Relaxed structures from a DFT study of Rh on Zr's site in HfZrO4 (P-1)

They can include metastable forms and reference structures, such as a clean host or a free molecule. Learned potentials proposed many of the starting structures, and made any amorphous part.

A periodic cell (Hf24O96RhZr23, charge +1, atomic moments summing to 1.9 μB), relaxed in r2SCAN:
144
Lattice="4.2063 -10.4216 -5.2528 -4.2767 -10.3946 5.2606 -6.9153 -0.0147 -10.4522" pbc="T T T"
Zr -3.615 -10.655 -14.179
O -2.445 -9.129 -12.92
O -4.324 -11.311 -12.285
O -4.314 -6.101 -12.261
Rh -0.853 -10.258 -12.175
Hf -3.136 -12.774 -11.551
Hf -3.137 -7.629 -11.533
O -4.863 -13.882 -11.267
O -4.869 -8.687 -11.267
O -6.736 -16.906 -10.565
O -6.717 -11.702 -10.571
O -1.557 -11.607 -10.628
O -6.715 -6.497 -10.57
O -6.686 -1.29 -10.555
O -2.141 -9.06 -10.266
O -3.932 -17.375 -9.652
O -3.88 -12.161 -9.659
O -3.914 -6.939 -9.66
Hf -5.669 -18.407 -9.366
Hf -5.618 -13.233 -9.377
Hf -0.531 -8.058 -9.366
Hf -5.625 -8.027 -9.369
Hf -5.573 -2.825 -9.384
Zr -2.733 -15.843 -8.951
Zr -2.707 -10.62 -8.959
Zr -7.879 -15.842 -8.92
Zr -7.848 -10.642 -8.93
Zr -7.836 -5.429 -8.934
Zr -2.702 -5.442 -8.948
O -4.461 -14.754 -8.661
O -4.457 -9.543 -8.662
O 0.681 -9.549 -8.69
O -4.42 -4.33 -8.658
O -6.261 -11.776 -7.954
O -1.135 -11.782 -7.982
O -6.251 -6.553 -7.954
O -1.128 -6.588 -7.967
O -6.306 -16.999 -7.946
O -6.134 -1.306 -7.932
O -6.763 -14.268 -7.717
O -1.646 -14.279 -7.736
O -6.756 -9.052 -7.716
O -1.617 -9.072 -7.709
O -6.726 -3.802 -7.733
O 1.693 -11.303 -7.051
O -3.49 -16.554 -7.049
O -8.568 -11.294 -7.009
O -3.436 -11.295 -7.027
O -8.558 -6.088 -7.009
O -3.426 -6.085 -7.023
Zr -5.157 -10.192 -6.757
Zr -0.033 -10.204 -6.754
Zr -5.193 -15.402 -6.74
Zr -5.157 -4.983 -6.748
Hf -2.285 -18.024 -6.344
Hf -7.393 -12.803 -6.309
Hf -2.275 -12.809 -6.327
Hf -7.387 -7.593 -6.305
Hf -2.257 -7.599 -6.311
O -4.116 -19.216 -6.074
O -9.111 -13.873 -6.003
O -3.986 -13.901 -6.028
O -9.088 -8.698 -5.972
O -3.978 -8.67 -6.029
O 1.161 -8.687 -6.047
O -3.949 -3.476 -6.033
O -0.742 -16.918 -5.368
O -0.708 -11.702 -5.354
O -5.85 -16.889 -5.329
O -5.813 -11.697 -5.335
O -5.825 -6.479 -5.331
O -0.686 -6.486 -5.348
O -1.181 -14.357 -5.12
O -6.313 -14.334 -5.097
O -6.294 -9.138 -5.101
O -1.162 -9.138 -5.11
O -6.269 -3.899 -5.108
O -1.153 -3.926 -5.125
O -3.078 -17.402 -4.485
O 2.12 -6.941 -4.454
O -3.029 -12.163 -4.418
O 2.11 -12.156 -4.44
O -8.141 -12.124 -4.401
O -3.008 -6.947 -4.414
O -2.978 -1.744 -4.435
Hf 0.384 -13.236 -4.151
Hf -4.737 -13.246 -4.133
Hf -4.719 -8.02 -4.134
Hf 0.407 -8.024 -4.15
Hf -4.702 -2.802 -4.139
Zr -1.861 -15.869 -3.729
Zr -6.897 -10.642 -3.721
Zr -1.83 -10.64 -3.712
Zr -1.811 -5.427 -3.702
O -3.582 -14.765 -3.436
O 1.562 -14.738 -3.441
O -8.677 -9.528 -3.362
O -3.573 -9.546 -3.424
O 1.597 -9.521 -3.438
O -3.543 -4.319 -3.426
O -0.267 -16.976 -2.744
O -5.421 -11.776 -2.7
O -0.246 -11.772 -2.739
O -5.368 -6.575 -2.711
O -0.228 -6.565 -2.734
O -0.761 -19.467 -2.488
O -5.869 -14.267 -2.474
O -0.757 -14.268 -2.506
O -5.878 -9.073 -2.479
O -0.726 -9.061 -2.499
O -0.712 -3.852 -2.504
O -2.58 -16.517 -1.818
O -7.741 -11.295 -1.775
O -2.554 -11.293 -1.793
O -2.538 -6.083 -1.793
Zr -4.288 -15.397 -1.503
Zr 0.841 -15.379 -1.528
Zr -4.27 -10.19 -1.494
Zr 0.854 -10.187 -1.525
Zr -4.261 -4.975 -1.507
Zr 0.878 -4.989 -1.525
Hf -1.399 -18.004 -1.082
Hf -1.376 -12.803 -1.086
Hf -1.362 -7.593 -1.085
Hf -1.341 -2.392 -1.084
Hf -6.501 -12.833 -1.036
O -3.097 -13.882 -0.794
O -3.086 -8.671 -0.793
O -3.063 -3.464 -0.795
O -4.938 -11.685 -0.093
O -0.307 -19.525 0.145
O -0.278 -14.331 0.115
O -5.417 -9.128 0.131
O -0.275 -9.127 0.114
O -0.242 -3.923 0.11
O -2.129 -12.143 0.812
O -2.122 -6.932 0.811
Hf -3.846 -13.212 1.11
Hf -3.832 -8.017 1.106
Zr -6.068 -10.62 1.551
O -2.681 -14.724 1.816
O -2.66 -9.52 1.821
O -4.478 -11.755 2.529
Zr -3.38 -10.178 3.738

A periodic cell (Hf24O96RhZr23, charge +3, atomic moments summing to 1.9 μB), relaxed in r2SCAN with forces of up to 0.19 eV/Å left:
144
Lattice="4.2063 -10.4216 -5.2528 -4.2767 -10.3946 5.2606 -6.9153 -0.0147 -10.4522" pbc="T T T"
Zr -3.667 -10.687 -14.23
O -2.536 -9.315 -12.827
O -4.36 -11.385 -12.323
Rh -1.046 -10.493 -12.285
O -4.314 -6.113 -12.268
Hf -3.211 -12.867 -11.579
Hf -3.15 -7.579 -11.552
O -4.807 -8.735 -11.256
O -4.887 -13.939 -11.247
O -1.679 -11.58 -10.72
O -6.738 -16.924 -10.57
O -6.705 -11.724 -10.568
O -6.694 -6.524 -10.573
O -6.702 -1.314 -10.596
O -1.926 -8.981 -10.257
O -3.933 -17.368 -9.692
O -3.885 -12.205 -9.656
O -3.871 -6.97 -9.671
Hf -5.629 -18.423 -9.403
Hf -5.637 -13.273 -9.36
Hf -5.608 -8.041 -9.376
Hf -5.58 -2.89 -9.445
Hf -0.432 -7.924 -9.181
Zr -2.733 -15.857 -8.957
Zr -7.878 -15.861 -8.934
Zr -7.832 -10.659 -8.931
Zr -2.731 -10.695 -8.916
Zr -7.839 -5.451 -8.944
Zr -2.702 -5.424 -8.941
O -4.39 -9.534 -8.659
O 0.71 -9.497 -8.663
O -4.432 -4.364 -8.68
O -4.451 -14.783 -8.646
O -6.246 -11.801 -7.952
O -1.135 -11.793 -8.017
O -6.242 -6.579 -7.961
O -6.212 -1.449 -8.027
O -6.313 -17.083 -7.938
O -1.119 -6.54 -7.899
O -6.747 -14.307 -7.71
O -1.636 -14.292 -7.74
O -6.719 -9.078 -7.729
O -1.614 -9.057 -7.691
O -6.748 -3.874 -7.749
O -3.486 -16.645 -7.07
O 1.679 -11.319 -7.077
O -8.553 -11.309 -7.008
O -3.441 -11.333 -7.045
O -8.563 -6.114 -7.032
O -3.432 -6.095 -7.026
Zr -5.164 -5.005 -6.76
Zr -5.166 -15.424 -6.723
Zr -5.162 -10.205 -6.748
Zr -0.037 -10.213 -6.746
Hf -7.378 -12.822 -6.312
Hf -2.27 -12.839 -6.316
Hf -7.379 -7.603 -6.33
Hf -2.269 -7.603 -6.279
O -3.965 -3.451 -6.066
O -9.1 -13.899 -6.034
O -3.974 -13.935 -6.011
O -9.08 -8.707 -6.003
O -3.977 -8.692 -6.017
O 1.161 -8.709 -6.039
O -4.957 -19.355 -5.852
O -0.72 -11.71 -5.362
O -5.826 -16.864 -5.282
O -5.821 -11.695 -5.329
O -5.821 -6.492 -5.333
O -0.683 -6.483 -5.326
O -1.179 -14.351 -5.122
O -6.313 -14.325 -5.091
O -6.304 -9.146 -5.103
O -1.167 -9.143 -5.098
O -6.265 -3.914 -5.115
O -1.16 -3.911 -5.133
O -3.031 -17.41 -4.545
O 2.088 -12.17 -4.478
O 2.122 -6.957 -4.458
O -3.018 -1.703 -4.476
O -3.044 -12.163 -4.423
O -8.157 -12.138 -4.389
O -3.013 -6.954 -4.405
Hf 0.38 -13.244 -4.151
Hf -4.69 -2.839 -4.15
Hf -4.746 -13.243 -4.124
Hf -4.718 -8.034 -4.145
Hf 0.402 -8.035 -4.148
Zr -1.84 -15.84 -3.708
Zr -6.943 -10.618 -3.742
Zr -1.838 -10.649 -3.709
Zr -1.789 -5.442 -3.707
O 1.554 -14.752 -3.452
O -3.578 -14.771 -3.427
O -3.601 -9.564 -3.42
O 1.585 -9.538 -3.441
O -3.517 -4.301 -3.444
O -8.712 -9.52 -3.349
O -0.272 -16.992 -2.744
O -5.497 -11.76 -2.684
O -0.256 -11.785 -2.739
O -5.312 -6.553 -2.716
O -0.218 -6.58 -2.73
O -0.747 -19.486 -2.485
O -5.859 -14.265 -2.471
O -0.764 -14.289 -2.506
O -0.727 -9.076 -2.493
O -5.926 -9.049 -2.459
O -0.707 -3.861 -2.527
O -2.598 -16.555 -1.838
O -2.566 -11.305 -1.791
O -2.514 -6.078 -1.799
O -7.85 -11.268 -1.731
Zr -4.274 -15.385 -1.481
Zr 0.83 -15.42 -1.537
Zr -4.271 -10.2 -1.497
Zr 0.862 -10.209 -1.526
Zr 0.859 -5.009 -1.545
Zr -4.215 -4.944 -1.517
Hf -1.398 -18.028 -1.079
Hf -1.368 -12.808 -1.085
Hf -1.358 -7.611 -1.087
Hf -6.301 -7.506 -1.105
Hf -1.339 -2.398 -1.117
Hf -6.483 -12.85 -1.028
O -3.091 -13.879 -0.792
O -3.1 -8.671 -0.8
O -3.063 -3.455 -0.807
O -4.944 -11.681 -0.093
O -4.875 -6.457 -0.11
O -0.292 -14.351 0.117
O -5.429 -9.104 0.126
O -0.247 -9.144 0.109
O -0.252 -3.951 0.074
O -0.29 -19.541 0.156
O -2.116 -12.152 0.812
O -2.106 -6.963 0.809
Hf -3.829 -13.213 1.11
Hf -3.805 -8.04 1.124
Zr -6.067 -10.614 1.553
O -2.683 -14.748 1.801
O -2.647 -9.544 1.811
O -4.483 -11.762 2.511
Zr -3.368 -10.204 3.733

A periodic cell (Hf24O96RhZr23, charge -3), relaxed in r2SCAN:
144
Lattice="4.2063 -10.4216 -5.2528 -4.2767 -10.3946 5.2606 -6.9153 -0.0147 -10.4522" pbc="T T T"
Zr -3.525 -10.633 -14.133
O -2.74 -8.928 -13.154
O -4.296 -6.096 -12.265
O -4.355 -11.297 -12.246
Hf -3.156 -12.811 -11.592
Hf -3.095 -7.657 -11.612
O -4.891 -13.898 -11.271
O -4.893 -8.657 -11.292
Rh -0.672 -10.227 -11.132
O -6.754 -16.897 -10.566
O -6.735 -11.701 -10.56
O -6.705 -6.497 -10.561
O -6.662 -1.296 -10.585
O -1.659 -11.903 -10.521
O -2.195 -9.073 -10.327
O -3.957 -12.137 -9.67
O -3.9 -6.954 -9.662
O -3.923 -17.365 -9.645
Hf -0.432 -8.092 -9.467
Hf -5.618 -13.228 -9.365
Hf -5.581 -8.051 -9.369
Hf -5.679 -18.471 -9.345
Hf -5.603 -2.851 -9.346
Zr -2.733 -15.859 -8.953
Zr -2.655 -10.655 -8.986
Zr -2.686 -5.476 -8.956
Zr -7.849 -15.85 -8.911
Zr -7.837 -10.648 -8.915
Zr -7.813 -5.455 -8.913
O -4.456 -14.736 -8.66
O -4.441 -9.559 -8.658
O -4.426 -4.375 -8.654
O 0.823 -9.445 -8.57
O -1.105 -6.602 -7.978
O -6.373 -1.519 -8.012
O -6.226 -16.929 -7.944
O -6.259 -11.78 -7.939
O -1.073 -11.777 -7.942
O -6.241 -6.611 -7.943
O -6.764 -14.253 -7.698
O -1.615 -14.249 -7.734
O -6.748 -9.087 -7.704
O -1.583 -9.102 -7.729
O -6.732 -3.95 -7.692
O -3.386 -16.396 -6.996
O -8.55 -11.28 -6.977
O -3.411 -11.3 -7.038
O 1.72 -11.292 -7.028
O -8.542 -6.085 -6.999
O -3.403 -6.119 -7.023
Zr -5.172 -15.39 -6.726
Zr -5.156 -10.214 -6.731
Zr -0.011 -10.188 -6.749
Zr -5.135 -5.013 -6.727
Hf -2.275 -17.979 -6.325
Hf -7.392 -12.799 -6.268
Hf -2.257 -12.797 -6.314
Hf -7.385 -7.624 -6.288
Hf -2.225 -7.628 -6.333
O -4.016 -18.871 -6.128
O -9.141 -8.614 -6.084
O -9.119 -13.877 -6.018
O -3.988 -13.849 -6.022
O -3.948 -8.701 -6.029
O 1.175 -8.668 -6.021
O -3.942 -3.482 -6.029
O -0.67 -6.506 -5.356
O -5.84 -16.874 -5.332
O -5.835 -11.695 -5.316
O -0.688 -11.695 -5.33
O -5.792 -6.522 -5.334
O -6.303 -14.339 -5.087
O -1.165 -14.334 -5.114
O -6.285 -9.142 -5.094
O -1.147 -9.145 -5.111
O -6.269 -3.993 -5.098
O -1.123 -3.958 -5.112
O -3.001 -17.328 -4.408
O 2.118 -12.157 -4.444
O -3.016 -12.146 -4.409
O -2.983 -6.975 -4.42
O 2.141 -6.958 -4.43
O -8.136 -12.21 -4.342
O -2.919 -1.828 -4.341
Hf -4.759 -13.203 -4.115
Hf 0.422 -13.221 -4.149
Hf -4.725 -8.043 -4.137
Hf 0.433 -8.045 -4.137
Hf -4.701 -2.826 -4.124
Zr -1.83 -15.828 -3.704
Zr -1.815 -10.64 -3.696
Zr -1.8 -5.451 -3.712
Zr -7.101 -10.588 -3.583
O -8.738 -9.551 -3.608
O 1.53 -9.593 -3.461
O 1.567 -14.758 -3.449
O -3.566 -14.725 -3.42
O -3.546 -9.548 -3.421
O -3.535 -4.384 -3.433
O -0.251 -16.976 -2.734
O -5.361 -11.778 -2.685
O -0.248 -11.784 -2.721
O -5.335 -6.554 -2.728
O -0.211 -6.573 -2.729
O -0.741 -19.458 -2.52
O -5.877 -14.264 -2.472
O -0.732 -14.262 -2.486
O -0.744 -9.055 -2.487
O -5.843 -9.028 -2.486
O -0.698 -3.855 -2.493
O -2.553 -16.48 -1.78
O -2.543 -11.285 -1.773
O -2.511 -6.084 -1.777
O -7.589 -11.19 -1.607
Zr -4.297 -15.399 -1.51
Zr 0.847 -15.399 -1.516
Zr -4.297 -10.196 -1.509
Zr 0.867 -10.187 -1.525
Zr -4.248 -4.979 -1.508
Zr 0.894 -4.993 -1.521
Hf -1.383 -18.009 -1.084
Hf -1.377 -12.804 -1.071
Hf -1.353 -7.603 -1.071
Hf -1.323 -2.376 -1.069
Hf -6.508 -12.779 -1.048
O -3.097 -13.876 -0.791
O -3.08 -8.669 -0.801
O -3.052 -3.461 -0.805
O -4.912 -11.69 -0.079
O -4.879 -6.463 -0.089
O -0.31 -19.555 0.045
O -0.288 -14.333 0.128
O -5.399 -9.124 0.124
O -0.27 -9.134 0.13
O -0.25 -3.935 0.124
O -2.12 -12.165 0.839
O -2.102 -6.963 0.832
Hf -3.851 -13.226 1.116
Hf -3.831 -8.025 1.101
Zr -6.067 -10.628 1.551
O -2.676 -14.741 1.812
O -2.661 -9.553 1.786
O -4.47 -11.756 2.525
Zr -3.379 -10.169 3.732

A periodic cell (Hf24O96RhZr23, charge -2, atomic moments summing to 1 μB), relaxed in r2SCAN with forces of up to 0.10 eV/Å left:
144
Lattice="4.2063 -10.4216 -5.2528 -4.2767 -10.3946 5.2606 -6.9153 -0.0147 -10.4522" pbc="T T T"
Zr -3.574 -10.662 -14.152
O -2.538 -9.099 -12.978
O -4.349 -11.309 -12.25
Rh -0.844 -10.339 -12.284
O -4.297 -6.124 -12.26
Hf -3.128 -12.788 -11.548
Hf -3.083 -7.677 -11.534
O -4.868 -13.89 -11.256
O -4.867 -8.682 -11.262
O -6.738 -16.9 -10.552
O -6.726 -11.7 -10.556
O -1.611 -11.7 -10.56
O -6.71 -6.503 -10.559
O -6.682 -1.296 -10.588
O -2.19 -8.997 -10.174
O -3.935 -17.343 -9.657
O -3.928 -12.138 -9.653
O -3.93 -6.918 -9.657
Hf -5.615 -13.23 -9.363
Hf -0.47 -8.082 -9.431
Hf -5.602 -8.037 -9.36
Hf -5.598 -2.869 -9.371
Hf -5.655 -18.441 -9.338
Zr -2.686 -10.615 -8.977
Zr -7.851 -15.856 -8.899
Zr -2.727 -15.847 -8.94
Zr -7.841 -10.642 -8.913
Zr -2.686 -5.46 -8.947
Zr -7.82 -5.445 -8.91
O -4.46 -14.741 -8.653
O 0.706 -9.56 -8.661
O -4.467 -9.555 -8.648
O -4.414 -4.349 -8.65
O -1.112 -11.77 -7.957
O -1.106 -6.588 -7.97
O -6.353 -1.528 -8.021
O -6.258 -16.986 -7.932
O -6.264 -11.78 -7.935
O -6.246 -6.595 -7.939
O -6.764 -14.267 -7.702
O -1.633 -14.253 -7.733
O -6.765 -9.072 -7.7
O -1.589 -9.09 -7.679
O -6.735 -3.93 -7.691
O -3.429 -16.457 -7.011
O -8.567 -11.289 -6.993
O -3.431 -11.291 -7.024
O 1.712 -11.303 -7.042
O -8.555 -6.097 -7.004
O -3.41 -6.102 -7.02
Zr -5.176 -15.394 -6.726
Zr -5.157 -10.194 -6.733
Zr -0.021 -10.199 -6.745
Zr -5.142 -4.995 -6.73
Hf -2.335 -18.032 -6.294
Hf -7.395 -12.803 -6.285
Hf -2.264 -12.792 -6.323
Hf -7.382 -7.606 -6.286
Hf -2.232 -7.611 -6.32
O -4.009 -19.005 -5.999
O -9.112 -13.89 -6.025
O -3.984 -13.868 -6.025
O -9.117 -8.653 -6.025
O -3.955 -8.68 -6.023
O 1.174 -8.679 -6.038
O -3.947 -3.472 -6.032
O -5.842 -16.866 -5.322
O -0.697 -16.898 -5.338
O -5.831 -11.691 -5.314
O -0.69 -11.698 -5.342
O -5.805 -6.492 -5.326
O -0.67 -6.5 -5.345
O -6.306 -14.328 -5.087
O -1.171 -14.338 -5.116
O -6.276 -9.134 -5.094
O -1.141 -9.139 -5.093
O -1.124 -3.952 -5.114
O -6.27 -3.933 -5.093
O -3.015 -17.341 -4.385
O -8.163 -12.161 -4.392
O -3.008 -12.151 -4.414
O 2.11 -12.153 -4.448
O -2.992 -6.957 -4.413
O 2.143 -6.959 -4.43
O -2.957 -1.773 -4.4
Hf -4.73 -13.229 -4.121
Hf 0.407 -13.23 -4.149
Hf -4.722 -8.028 -4.121
Hf 0.425 -8.033 -4.136
Hf -4.715 -2.784 -4.146
Zr -1.825 -15.844 -3.707
Zr -6.966 -10.647 -3.657
Zr -1.815 -10.639 -3.699
Zr -1.813 -5.432 -3.703
O -8.62 -9.47 -3.507
O -3.556 -14.736 -3.415
O 1.568 -14.747 -3.438
O 1.575 -9.551 -3.437
O -3.538 -9.535 -3.416
O -3.54 -4.336 -3.43
O -0.246 -16.977 -2.719
O -5.311 -11.778 -2.708
O -0.237 -11.774 -2.728
O -5.349 -6.554 -2.725
O -0.22 -6.571 -2.729
O -0.758 -19.465 -2.49
O -5.864 -14.264 -2.472
O -0.73 -14.259 -2.488
O -5.839 -9.05 -2.474
O -0.724 -9.056 -2.484
O -0.696 -3.858 -2.495
O -2.546 -16.485 -1.771
O -7.572 -11.295 -1.751
O -2.532 -11.281 -1.773
O -2.526 -6.081 -1.783
Zr -4.287 -15.405 -1.504
Zr 0.856 -15.384 -1.507
Zr -4.28 -10.188 -1.498
Zr 0.867 -10.187 -1.513
Zr -4.267 -4.985 -1.509
Zr 0.898 -5.011 -1.525
Hf -1.384 -18.003 -1.071
Hf -6.493 -12.801 -1.052
Hf -1.37 -12.803 -1.073
Hf -1.359 -7.595 -1.075
Hf -1.335 -2.392 -1.081
O -3.092 -13.874 -0.79
O -3.075 -8.67 -0.79
O -3.058 -3.47 -0.796
O -4.916 -11.693 -0.082
O -0.3 -19.538 0.125
O -0.281 -14.332 0.131
O -5.39 -9.132 0.146
O -0.272 -9.129 0.129
O -0.247 -3.937 0.117
O -2.119 -12.157 0.834
O -2.107 -6.951 0.827
Hf -3.842 -13.228 1.117
Hf -3.834 -8.012 1.108
Zr -6.065 -10.631 1.545
O -2.672 -14.746 1.814
O -2.666 -9.537 1.809
O -4.474 -11.761 2.522
Zr -3.382 -10.172 3.742

A periodic cell (Hf24O96RhZr23, atomic moments summing to 1 μB), relaxed in r2SCAN:
144
Lattice="4.2063 -10.4216 -5.2528 -4.2767 -10.3946 5.2606 -6.9153 -0.0147 -10.4522" pbc="T T T"
Zr -3.602 -10.653 -14.172
O -2.472 -9.126 -12.946
O -4.328 -11.312 -12.277
O -4.31 -6.102 -12.26
Rh -0.876 -10.286 -12.181
Hf -3.132 -12.78 -11.545
Hf -3.12 -7.642 -11.54
O -4.867 -13.886 -11.264
O -4.871 -8.686 -11.268
O -6.737 -16.905 -10.559
O -6.721 -11.701 -10.567
O -1.571 -11.628 -10.609
O -6.714 -6.497 -10.568
O -6.686 -1.293 -10.554
O -2.147 -9.064 -10.274
O -3.894 -12.16 -9.659
O -3.916 -6.937 -9.661
O -3.931 -17.37 -9.649
Hf -5.659 -18.423 -9.351
Hf -5.62 -13.236 -9.374
Hf -0.507 -8.087 -9.407
Hf -5.618 -8.028 -9.367
Hf -5.575 -2.829 -9.376
Zr -2.701 -10.622 -8.966
Zr -2.696 -5.448 -8.95
Zr -7.869 -15.844 -8.915
Zr -2.733 -15.846 -8.944
Zr -7.851 -10.64 -8.925
Zr -7.834 -5.432 -8.929
O -4.464 -14.753 -8.66
O 0.69 -9.558 -8.661
O -4.461 -9.546 -8.659
O -4.421 -4.333 -8.66
O -6.263 -11.775 -7.952
O -1.13 -11.783 -7.972
O -1.124 -6.591 -7.976
O -6.292 -16.995 -7.946
O -6.252 -6.559 -7.95
O -6.16 -1.345 -7.932
O -6.765 -14.266 -7.712
O -1.644 -14.272 -7.733
O -6.759 -9.055 -7.71
O -1.612 -9.081 -7.713
O -6.73 -3.823 -7.727
O -3.467 -16.509 -7.032
O -8.57 -11.292 -7.006
O -3.437 -11.292 -7.025
O 1.7 -11.307 -7.04
O -8.556 -6.09 -7.006
O -3.423 -6.089 -7.025
Zr -0.028 -10.204 -6.75
Zr -5.187 -15.399 -6.735
Zr -5.161 -10.192 -6.747
Zr -5.152 -4.981 -6.746
Hf -2.342 -18.057 -6.331
Hf -7.393 -12.799 -6.302
Hf -2.274 -12.804 -6.324
Hf -7.387 -7.597 -6.297
Hf -2.25 -7.604 -6.319
O -4.059 -19.169 -6.043
O -9.111 -13.874 -6.004
O -3.991 -13.885 -6.027
O -9.09 -8.698 -5.971
O -3.975 -8.67 -6.031
O 1.166 -8.684 -6.041
O -3.952 -3.474 -6.03
O -0.74 -16.921 -5.358
O -5.851 -16.881 -5.33
O -5.821 -11.693 -5.328
O -0.703 -11.704 -5.347
O -5.821 -6.48 -5.334
O -0.682 -6.492 -5.349
O -1.183 -14.354 -5.118
O -6.313 -14.331 -5.095
O -6.298 -9.135 -5.093
O -1.157 -9.139 -5.109
O -6.27 -3.907 -5.101
O -1.149 -3.932 -5.123
O -3.066 -17.387 -4.455
O -3.025 -12.159 -4.414
O 2.117 -12.163 -4.432
O -8.148 -12.124 -4.402
O -3.004 -6.95 -4.417
O 2.129 -6.948 -4.442
O -2.975 -1.756 -4.422
Hf -4.739 -13.237 -4.128
Hf 0.388 -13.237 -4.149
Hf -4.72 -8.021 -4.131
Hf 0.41 -8.025 -4.148
Hf -4.705 -2.802 -4.135
Zr -1.856 -15.865 -3.727
Zr -6.917 -10.637 -3.699
Zr -1.826 -10.64 -3.708
Zr -1.815 -5.428 -3.706
O -3.581 -14.758 -3.433
O 1.561 -14.744 -3.439
O -8.658 -9.5 -3.352
O -3.559 -9.541 -3.423
O 1.592 -9.533 -3.441
O -3.548 -4.329 -3.425
O -0.264 -16.974 -2.738
O -5.402 -11.768 -2.706
O -0.242 -11.772 -2.734
O -5.369 -6.572 -2.72
O -0.227 -6.565 -2.734
O -0.76 -19.465 -2.487
O -5.875 -14.261 -2.474
O -0.751 -14.266 -2.501
O -5.86 -9.069 -2.484
O -0.724 -9.059 -2.496
O -0.71 -3.855 -2.501
O -2.572 -16.504 -1.803
O -7.692 -11.281 -1.771
O -2.549 -11.289 -1.787
O -2.538 -6.085 -1.792
Zr -4.297 -15.399 -1.506
Zr 0.842 -15.382 -1.519
Zr -4.272 -10.186 -1.495
Zr 0.858 -10.187 -1.523
Zr -4.273 -4.99 -1.503
Zr 0.884 -4.992 -1.524
Hf -1.396 -18.001 -1.078
Hf -1.378 -12.803 -1.084
Hf -1.362 -7.593 -1.083
Hf -1.342 -2.397 -1.079
Hf -6.513 -12.81 -1.046
O -3.1 -13.879 -0.794
O -3.079 -8.671 -0.791
O -3.065 -3.473 -0.793
O -4.937 -11.688 -0.093
O -0.303 -19.527 0.139
O -0.282 -14.33 0.117
O -5.401 -9.132 0.139
O -0.275 -9.128 0.119
O -0.239 -3.926 0.116
O -2.128 -12.146 0.817
O -2.118 -6.934 0.814
Hf -3.849 -13.217 1.109
Hf -3.836 -8.012 1.104
Zr -6.071 -10.623 1.55
O -2.68 -14.73 1.816
O -2.664 -9.522 1.822
O -4.48 -11.758 2.528
Zr -3.384 -10.179 3.74
